Calculated properties

When an O atom (in C9H21O3Ti; bonded to C and Ti; accepting an H bond from N; one of 3 alike) of the adsorbed product of the step N-H* + Ti(OiPr)4 → N-Ti(OiPr)3* + iPrOH on NH-terminated TiN(111) (1 ML of NH on the sites of the next N layer) (at a coverage of 1.08/nm²) is calculated with RPBE ΔSCF on r²SCAN+rVV10 geometries (remark: its lab check passed, but had no case like this; an idealized termination; the product may have lower forms; the hole is probably overscreened in this small cell), the O 1s core-level binding energy (CLBE, Fermi-level reference, aligned to one measured peak) is 531.93 eV.
When a Cl atom (bonded to Ta, and to Hf of the surface; one of 2 alike) of intact adsorbed TaCl5 on bare monoclinic HfO2(-111) (coverage 0.76 per nm²) is calculated with HSE06 ΔSCF on r²SCAN+rVV10 geometries (remark: not checked against measurements), the Cl 2p3/2 core-level shift vs. the mean of the 5 Cl atoms bonded to Ta in gas-phase TaCl₅ is -1.99 eV.
We ran r²SCAN on the vacancy-Ga pair (V_O–Ga_Hf) in ordered Hf₀.₅Zr₀.₅O₂ (Pc) (at an O site coordinated by 2 Hf and 1 Zr (mean distance 2.11 Å), magnetic moment 1 μB in charge state -2 and 0 μB in charge state -3) (remark: it has rearranged away from the named sites; such values missed their lab check) and found that its reorganisation energy λ for q = -2, starting at the q = -3 equilibrium geometry is 0.78 eV, its Huang–Rhys factor S for relaxation in charge state -2 from the geometry of charge state -3 is 30, its effective vibrational quantum ħΩ at charge -2 along the generalized coordinate Q between charge states -2 and -3 is 19 meV, its reorganisation energy λ for q = -3, starting at the q = -2 equilibrium geometry is 0.66 eV, its Huang–Rhys factor S for relaxation in charge state -3 from the geometry of charge state -2 is 22 and its effective vibrational quantum ħΩ at charge -3 along the generalized coordinate Q between charge states -2 and -3 is 20 meV.
When the aqueous conversion of [CeF3(H2O)4] (distorted pentagonal bipyramidal, doublet) to [CeF3(H2O)3] (octahedral, doublet) (balanced by liquid water) is calculated with ωB97M-V/SMD//B3LYP-D4 with no outer waters (remark: not checked against measurements), the standard Gibbs free energy change at 25 °C is -4.1 kJ mol⁻¹.
We ran LAK on r²SCAN geometries on AlAs (F-43m) at a substitutional S doping level of 6.8×10²⁰ cm⁻³ (As-site dopant fraction x = 3.12%) (periodically repeated neutral dopants, lattice constants fixed at the undoped r2SCAN values, no SOC) (remark: not checked against measurements) and found that its impurity potential seen by electrons 0.00 eV from EC at a crystal momentum transfer of 1.11 Å⁻¹ (rms matrix element × V_cell) is 41 eV Å³.
We ran HSE06 on r²SCAN geometries on a Ga atom (bonded to 4 O; 3.96 Å from the defect) at interstitial H (charge -1; as H on metal; nearest metals Zn at 1.6 Å, Ga at 1.7 Å, Ga at 3.0 Å, Ga at 3.1 Å and Ga at 3.6 Å) in amorphous oxide of Ga and Zn in the atomic ratio 5:1 (remark: such values missed their lab check; a learned potential made the glass; usually not the lowest form at this charge) and found that its ⁷¹Ga QCC (C_Q) is -23.8 MHz.
When a W interstitial in gallium arsenide (GaAs) (charge +3, spin 3/2, about Td symmetry, nucleus: Ga with 4 As at 2.44 to 2.47 Å, 6.23 Å from the atom with the most spin, mean of 12 alike) is calculated with PBEsol on HSE06 geometries, the Voronoi spin population of the atom is 0.003 electrons.
We ran r²SCAN+rVV10//rev-vdW-DF2 on the reaction SiHCl3* → SiCl3* + H* on Si-terminated tetragonal MoSi2(112) precovered with 1.8 C6H6 per nm² (1.65 nm² cell) (remark: the same calculation in rev-vdW-DF2 missed its lab check on clean surfaces' barriers; any barrier to entering the layer is left out; only an estimate, as no saddle converged) and found that its transition-state energy referenced to the vapor-phase reactant is -0.02 eV.
When interstitial Ru in rutile GeO2 (P42/mnm) is calculated with DD-RSH-CAM (remark: a lower state may be missing; this method missed its lab check on levels), the zero-phonon energy for hole capture at a centre of charge +2 is 2.60 eV, the Franck-Condon shift dFC for capture of a hole by a center of charge +2 is 1.22 eV, the average phonon energy ⟨ħω⟩ for hole trapping at a defect of charge +2 is 70 meV, the lower bound to the Huang-Rhys S factor for hole capture at a centre in charge state +2 is 17.3, the classical hole capture barrier (q = +2) is 0.39 eV and the emission maximum assuming radiative hole capture by a center of charge +2 is 1.38 eV.
When CH₃CH(CH₃)OH* decomposition to CH₃CH(CH₂)OH* and H* on the (111) face of rhodium carrying 1.9 acetylacetonate groups per square nanometer (1.57 nm² cell, acac: acetylacetonate) is calculated with harmonic transition-state theory on r²SCAN+rVV10//rev-vdW-DF2 (remark: the same calculation in rev-vdW-DF2 missed its lab check on clean surfaces' barriers; the slab's lower magnetic state isn't used; may be too fast, as any rise to the separated fragments isn't counted), the log10 of the forward rate constant in s⁻¹ at 200 °C is 5.9, the log10 of the forward rate constant in s⁻¹ at 300 °C is 7.1 and the log10 of the forward rate constant in s⁻¹ at 400 °C is 7.9.
We ran LC-ωPBE-D3(BJ)/SMD//B3LYP-D4 with no outer waters and a literature proton hydration energy on the aqueous protolytic equilibrium [Pt(NH₃)₃(H₂O)]²⁺ ⇄ [Pt(NH₃)₃(OH)]⁺ + H⁺ (remark: the same calculation in ωB97M-V/SMD missed its lab check; the method's mean absolute error on like measurements is 4.1 log units) and found that its negative base-10 logarithm of the acid dissociation constant at 25 °C is 5.9.
We ran RPBE//rev-vdW-DF2 on CH₃N(C)CHCHO on Co(0001) (remark: the same calculation in rev-vdW-DF2 missed its lab check) and found that its energy of formation from CH₄(g), NH₃(g), H₂O(g) and H₂(g) is 6.76 eV.
We ran r²SCAN on interstitial Co in amorphous La₂O₃ (average of the lowest-energy sites of the cells) (remark: not checked against measurements; a learned potential made the glass; charge or spin leaves the guest in some cells) and found that its E(0/+1) - E_VBM is 3.04 eV.
When the reaction HCHO* → CH2* + O* on Al/Cu-terminated θ-CuAl2(101) is calculated with harmonic transition-state theory on optB88-vdW//rev-vdW-DF2 (remark: the same calculation in rev-vdW-DF2 missed its lab check on barriers), the log10 of the forward rate constant in s⁻¹ at 200 °C is 8.3, the log10 of the forward rate constant in s⁻¹ at 300 °C is 9.1, the log10 of the forward rate constant in s⁻¹ at 400 °C is 9.8, the log10 of the reverse rate coefficient in s⁻¹ per surface site at 300 °C, for unit coverages of the reacting species is -3.8 and the log10 of the reactive uptake coefficient per gas-surface collision at T = 300 °C is 0.0.
When SiF on Pt(111) is calculated with optB88-vdW//rev-vdW-DF2 (remark: the same calculation in rev-vdW-DF2 missed its lab check), the formation energy relative to HF(g), SiH₄(g) and H₂(g) is -3.47 eV.
We ran LAK on r²SCAN geometries on an O atom (bonded to 3 In; to 4 In without the defect; 2.52 Å from the defect) at an O vacancy (charge +2; the missing O was bonded to 3 In; nearest metals In at 2.1 Å, In at 2.2 Å, In at 2.5 Å, In at 3.4 Å and In at 3.8 Å) in am-In₂O₃ (remark: such values missed their lab check; a learned potential made the glass) and found that its ¹⁷O quadrupolar coupling constant C_Q is 3.89 MHz.
When the band of the rock of CH3 bonded to N (the highest in wavenumber of 3 such; one mode per cell) at the reacting site after the step SiMe3(NMe2) → SiMe3* + NMe2* on bare MgO(100) surface (slab model with a cell area of 1.4 nm²) is calculated with rev-vdW-DF2 (remark: such values missed their lab check in r2SCAN+rVV10; the product may have lower forms), the ω_harm is 1188 cm-1.
We ran r²SCAN molecular dynamics on one impact of a neutral 5 eV F atom on F-terminated Si(100)-(2×1) (one F per dimer atom) (incident along the surface normal, aim point 0.1 Å from the topmost Si, trajectory 0.59 Å from F (1.5 Å above the top) and 0.10 Å from a top Si, T = 0 K, at peak force on the projectile) (remark: the total energy wasn't well conserved; one trajectory, not a mean) and found that its projectile's kinetic energy is 0.12 eV.
When the aqueous [Ti(C₆H₅O)(OH)(H₂O)₄]²⁺ ion (octahedral, singlet, ligand bound by 1 phenolic O; ligand, in any protonation state: phenolate) is calculated with B3LYP-D4/C-PCM with no outer waters, the largest harmonic vibrational wave number ν̃ is 3820 cm-1.
When Mn on the In site in ordered In₀.₁₂₅Al₀.₈₇₅N (Cm) (ordered alloy) is calculated with DD-RSH-CAM (remark: this charge state isn't settled), the shortest Mn–N separation, defect charge +4 is 1.86 Å, the off-centre displacement of the Mn atom at charge +4 is 0.03 Å, the shortest Mn–N separation, defect charge +2 is 1.87 Å, the off-centre displacement of the Mn atom at charge +2 is 0.02 Å, the shortest Mn–N separation, defect charge +1 is 1.90 Å and the off-centre displacement of the Mn atom at charge +1 is 0.04 Å.
When Ge-Ge bond breaking by HF in aqueous germanium etching (cluster model GeH₂(GeH₃)-GeH₃) (with 2 extra water molecules treated explicitly, 1 mol L⁻¹ etchant, direct pathway involving no adduct) is calculated with ωB97M-V/SMD//B3LYP-D4 (remark: this method missed its lab check; ωB97M-V's barriers for Ge and SiGe are far above those from measured etch rates), the gas-phase electronic contribution to the activation free energy at 25 °C is 200.6 kJ mol⁻¹, the implicit solvation term in ΔG‡ (25 °C) is -75.9 kJ mol⁻¹, the ΔZPE term of the free-energy barrier ΔG‡ at 25 °C is 1.1 kJ mol⁻¹, the thermal enthalpy correction to ΔG‡ (excluding ZPE) at 25 °C is 1.1 kJ mol⁻¹ and the activation entropy term −TΔS‡ at 25 °C is 46.2 kJ mol⁻¹.
We ran PBEsol on rescaled r²SCAN geometries on an unsupported 0.62-nm-thick nanosheet with (010) faces, made of titanium disilicide (TiSi₂) (Fddd) (j ∥ [101̄], 300 K, a < b < c setting, 9 layers of atoms, top and bottom cleaved 0.72 Å beyond the next Ti layer to expose Si, top covered with an ordered array of 4.9 F adatoms per nm²) (remark: not checked against measurements) and found that its ballistic conductance per unit width G/W is 1.88 G₀/nm, its specific ballistic conductance Gb/A is 0.236 ×10¹⁵ S/m², its bulk-normalized ballistic conductance per area is 0.403, its conductivity relative to bulk at the same constant relaxation time is 0.160 and its fraction of the adsorbate-free film's ballistic conductance along the same lattice direction is 0.516.
We ran r²SCAN on HSE06 geometries on the Ti-La pair (Ti_Zr–La_Zr) in monoclinic zirconium dioxide (charge 0, spin 1/2, about C1 symmetry, nucleus: O with 3 Zr at 2.06 to 2.14 Å, 2.68 Å from the atom with the most spin) (remark: a lower, rearranged state exists; in a test radical the isotropic part was over 25% off the all-electron value) and found that its isotropic ¹⁷O hyperfine constant A_iso is -7.23 MHz and its ¹⁷O anisotropic HFCC A_aniso (A∥ = A_iso + 2A_aniso) is -5.57 MHz.
When gaseous Cr(CO)4(NCMe)⁻ (doublet, rearranged, anion of: (acetonitrile)tetracarbonylchromium) is calculated with ωB97X-D3(BJ), the shortest Cr–C distance is 1.843 Å and the Cr–N interatomic distance is 2.104 Å.